Task: estimate the r²SCAN+D3(BJ) result for the (001) ZnNaKSe2 surface (#15) (5.4 Å slab).
Answer: theoretical band gap 2.52 eV